Calculated properties

hexagonal GaNiTa in P-6m2, hexagonal by PBEsol => ΔHf -0.34 eV/atom
orthorhombic AuBiNaRb in Ama2, orthorhombic by LDA => ΔHf -0.36 eV/atom
rhombohedral Hg3KNa2PSb in R3m, rhombohedral by r2SCAN+D4 => average DOS within approximately ±0.2 eV of the Fermi level 0.376 states/eV per atom
monoclinic BeCl3Cs in C2/m, monoclinic by optPBE-vdW => CBM effective mass 0.41 m0
monoclinic Br6Ca2Pb in C2/m, monoclinic by vdW-DF2 => atomic volume 36.8 Å³ per atom
monoclinic Cd2Na2SnTe4 in C2/m, monoclinic by PBEsol (remark: doubtful) => average high-frequency dielectric constant 10.05, orientationally averaged refractive index in the long-wavelength limit 3.170
rhombohedral B4Ni in R-3m, rhombohedral by HSE06 => ΔHf -0.04 eV/atom
monoclinic Ba2Ga4Se7Te in Pm, monoclinic by PET-OMat-S (machine-learned potential) => G_Hill 13.01 GPa, E_Hill 33.00 GPa, highest Γ-point phonon frequency of the simulation cell 270.6 cm^-1, excess enthalpy over a mechanical mixture of Cccm BaGa2Te4 and Cccm BaGa2Se4 5.518 meV per atom, Poisson's ratio (Hill) 0.269, longitudinal sound velocity vl (polycrystalline) 2.961 km/s
cubic NbV2 in Fd-3m, cubic by PET-OMat-S (machine-learned potential) (remark: without LO-TO splitting) => highest phonon wavenumber at q = 0 (without LO–TO splitting) 342 cm^-1
YGa3Al2 in P-3m1 by PBEsol => bulk resistivity × MFP, c direction 31.89 10⁻¹⁶ Ω m²
Ba3Ca3Sr2Ta4O18 in P-6 by PBEsol => hole effective mass (harmonic mean over directions) 2.383 m0, highest Γ-point phonon frequency of the simulation cell 818.7 cm^-1
SrPb2O2I2 in C2/m by vdW-DF-cx => theoretical direct band gap 2.476 eV
rhombohedral AlGa2InP4 in R3m, rhombohedral by GFN1-xTB (tight binding) => atomic volume 22.9 Å³ per atom
GaCl2I in P-1, at 2 GPa by HSE06+BSE => Eb (lowest direct exciton) 1.321 eV, refractive index at 589 nm including excitonic effects 2.105
triclinic In2O11Si3Sn in P1, triclinic by HSE06+D3(BJ) (remark: without LO-TO splitting) => highest phonon wavenumber at q = 0 (without LO–TO splitting) 1130 cm^-1
Cs2ZnSnTe4 in I-42m by evGW0@PBEsol => theoretical direct band gap 2.555 eV
In3AlSb2As2 in R3m, -1.2% biaxial strain in the (0001) plane by LDA => average DOS within approximately ±0.2 eV of the Fermi level 0.038 states/eV per atom
In2GaSb3 in I-4m2 by HSE06 (remark: doubtful: the gap is so narrow that the bands may be inverted) => CBM effective mass 0.02 m0
GeSi7 in Pmm2, +3% uniaxial strain along [001], other dimensions held by GAM => strain energy 8.127 meV per atom, uniaxial stress (tension positive) 4.707 GPa
trigonal CdSe2Sn2Te in P3m1, trigonal, biaxially strained by +3% in the (0001) plane by PET-MAD-S 1.6 (machine-learned potential) => atomic volume 28.5 Å³ per atom
hexagonal Ga2S3 in P61, hexagonal, biaxially strained by -1% in the (11-20) plane by r²SCAN => wavenumber of the lowest-lying optical phonon at the Brillouin zone centre (negative if imaginary) 45.09 cm^-1
cubic Mn3Pt in Pm-3m, cubic by r²SCAN (remark: doubtful) => atomic volume 15.2 Å³ per atom
Hf2Zn2Sn in Cmmm by PBEsol => wavenumber of the lowest-lying optical phonon at the Brillouin zone centre (negative if imaginary) 81.26 cm^-1, λe-ph 0.323, electron mean free path (EMFP) at 300 K 6.261 nm
In4N2PAs in I-4, +1.5% biaxial strain in the (001) plane by r²SCAN => theoretical Eg 0.00 eV
CdI2-type S2Si by r2SCAN+D4 => theoretical Eg 1.74 eV
rhombohedral AsAuSi in R3m, rhombohedral by r²SCAN => theoretical Eg 1.02 eV
trigonal PtS3SeTa in P3m1, trigonal by HSE06 => average DOS within approximately ±0.2 eV of the Fermi level 0.276 states/eV per atom
monoclinic NbSSe in Pm, monoclinic by LDA => average DOS within approximately ±0.4 eV of the Fermi level 0.713 states/eV per atom
zircon DyO4V by PBEsol+SOC => highest spin moment of any atom 4.771 μB, magnitude of the largest atomic orbital magnetic moment 2.756 μB; vs measured: ordered moment = 9 μB (for Dy, 1.85 K)
triclinic Cd5HgS4Te2 in P1, triclinic by Stillinger-Weber (force field) => G_Hill 29.12 GPa, E_Hill 74.13 GPa, Poisson's ratio (Hill) 0.273, longitudinal sound velocity vl (polycrystalline) 4.028 km/s, S-wave velocity of the polycrystalline material 2.251 km/s, θD from elastic constants 246.9 K
cubic BiNbRh in F-43m, cubic by HISS => atomic volume 20.4 Å³ per atom
Cs4BaSr3As2Sb2 in Fmm2 by PBEsol (remark: doubtful) => average high-frequency dielectric constant 6.543, orientationally averaged refractive index in the long-wavelength limit 2.558